Simulation summary

We ran r²SCAN on a (010) slab of dicalcium ruthenate (Ca2RuO4) (P21/c) (O-terminated, with O and Ca2Ru beneath) and found that its tensile surface stress averaged over directions is -0.7 N/m. When a (100) slab of half-Heusler BiNiTm (terminated by half a layer of Ni, with TmBi beneath) is calculated with r²SCAN (remark: 4f levels left out), the tensile surface stress averaged over directions is 0.1 N/m. We ran r²SCAN on a (001) slab of Nb2Pt3 (Immm) (Pt-terminated, with Nb beneath) and found that its tensile surface stress averaged over directions is 2.6 N/m. When a (10-1) slab of Ba2Se4V (P21/m) (Ba-terminated, with Se beneath) is calculated with r2SCAN+rVV10, the tensile surface stress averaged over directions is 0.2 N/m. When a (011) slab of Co5Ga6 (Immm) (Ga-terminated, with Co and Ga beneath) is calculated with r²SCAN, the tensile surface stress averaged over directions is 1.0 N/m. We ran r²SCAN on a (112) slab of NiPt3 (I4/mmm) (NiPt3-terminated, with NiPt3 beneath) and found that its tensile surface stress averaged over directions is 3.5 N/m. We ran r²SCAN on the (001) surface of Ba2IrO4 (I4/mmm) (ending in O over Ba) and found that its tensile surface stress averaged over directions is 2.0 N/m. We ran r²SCAN on a (110) slab of inverse Heusler Fe2GaNi (Fe2GaNi-terminated, with Fe2GaNi beneath) and found that its tensile surface stress averaged over directions is 2.3 N/m. When a (100) slab of BF7Sn2 (Pnma) (terminated by 2 F, with SnB, F, 2 F, F and F beneath) is calculated with r2SCAN+rVV10, the tensile surface stress averaged over directions is 0.1 N/m. When the (110) surface of TmRh3B (Pm-3m) (ending in half a plane of Rh over TmRhB) is calculated with r²SCAN, the tensile surface stress averaged over directions is 2.1 N/m. When a (100) slab of monoclinic STa6 (Ta-terminated, with Ta and TaS beneath) is calculated with r²SCAN, the tensile surface stress averaged over directions is 1.4 N/m. We ran r²SCAN on a (101) slab of MgO4RhZn (Imma) (terminated by half a layer of Mg, with Zn beneath) and found that its tensile surface stress averaged over directions is -1.4 N/m. We ran r²SCAN on a (101) slab of Ag4Mg3 (I4/mmm) (Ag-terminated, with Ag and Mg beneath) and found that its tensile surface stress averaged over directions is 1.2 N/m. We ran r²SCAN on a (10-11) slab of Ca2PtZn6 (P-3m1) (Ca-terminated, with Zn beneath) and found that its tensile surface stress averaged over directions is 0.5 N/m. When the (010) surface of MgRuO4 (P2/c) (ending in 4 O over 2 Ru) is calculated with r²SCAN, the tensile surface stress averaged over directions is -0.6 N/m. We ran r2SCAN+rVV10 on a (101) slab of GeS7Sb4 (P21/m) (terminated by half a layer of S, with half a layer of S and SbS beneath) and found that its tensile surface stress averaged over directions is 0.1 N/m.